First-principles data

GW (G0W0 from HSE06) predicts that hexagonal BaLiBi (space group P63/mmc) (applied [0001]–[1-100] shear of +1.8%) has a calculated minimum direct energy gap of 1.373 eV.
HSE06 hybrid DFT gives monoclinic RbAlP (space group C2/m) (uniaxial strain ε = +0.8% along [010]) a calculated minimum direct energy gap of 1.607 eV, an orientationally averaged effective hole mass (harmonic average) of 0.467 m₀, an E_strained − E_unstrained of 0.348 meV/atom and a uniaxial stress (+ tensile, − compressive) of 0.532 GPa.
r2SCAN0+SOC gives hexagonal CsZnP (space group P-6m2) (uniaxial strain ε = -2.4% along [1-100]) a calculated minimum direct energy gap of 2.260 eV, an E_strained − E_unstrained of 4.903 meV/atom and a uniaxial stress (+ tensile, − compressive) of -2.328 GPa.
HSE06 hybrid DFT predicts that rhombohedral LaInS2 (space group R-3m) (ε_biax = -3% in the (0001) plane) has a calculated minimum direct energy gap of 2.510 eV, an orientationally averaged effective hole mass (harmonic average) of 0.343 m₀, an E_strained − E_unstrained of 13.48 meV/atom and a mean biaxial stress (tension positive) of -2.401 GPa.
HSE06@PBE predicts that orthorhombic Al4GaNP4 (space group Imm2) has a calculated minimum direct energy gap of 1.439 eV.
DD-r2SCANH gives monoclinic C5H5FBrN (space group P21/m) (pressure: 3 GPa) a calculated minimum direct energy gap of 4.806 eV.
GGA-PBEsol gives monoclinic ordered ZnAl1.5Ga0.5Te4 (space group C2) a calculated minimum direct energy gap of 1.433 eV.
PBEsol+D3 gives triclinic C3Se8 (space group P-1) (pressure: 1 GPa) a calculated minimum direct energy gap of 1.131 eV.
HSEsol predicts that C8H6N2O2S4 (space group P-1) (at 1.5 GPa) has a calculated minimum direct energy gap of 1.770 eV and an orientationally averaged effective hole mass (harmonic average) of 0.648 m₀.
DD-RSH-CAM gives tetragonal CuAl3As2S2 (space group P-4m2) (at the lattice parameters of CuAl3As2Se2) a calculated minimum direct energy gap of 2.190 eV.
HSE06 hybrid DFT predicts that hexagonal BaNiS3 (space group P63/mmc) (at the lattice parameters of BaPdS3) has a calculated minimum direct energy gap of 0.878 eV.
HISS gives tetragonal ordered Cs0.5Rb0.5MgSb0.75As0.25 (space group I4mm) a calculated minimum direct energy gap of 1.924 eV, an orientationally averaged effective hole mass (harmonic average) of 0.527 m₀, a polycrystalline shear modulus in the Voigt-Reuss-Hill approximation of 13.47 GPa, a Hill Young's modulus E_H of 33.01 GPa, a second-order elastic constant C11 of 53.47 GPa and a second-order elastic constant C12 of 7.22 GPa.